{"formula": "UNi4In", "sg": "F-43m, cubic", "case": "In-site Cd (CdIn), 1 in 4", "xc": "DFT (r2SCAN)", "remark": "doubtful: it includes the strain energy of another functional's geometry", "substitution energy [eV]": 0.2}
{"formula": "karrooite (magnesium dititanate)", "case": "Mg-site Te (TeMg), 1 in 6", "xc": "DFT (r2SCAN)", "substitution energy [eV]": 8.2}
{"formula": "In6Al2P5Sb3", "sg": "Pm, monoclinic", "case": "In-site Cd (CdIn) (site 5 of 6), 1 in 12", "xc": "PET-OMat-S (machine-learned potential)", "substitution energy [eV]": 0.3}
{"formula": "2H-tantalum(IV) selenide", "case": "Ta-site Sc (ScTa), 1 in 8", "xc": "rVV10", "remark": "doubtful: the cell isn't fully relaxed", "substitution energy [eV]": -1.1}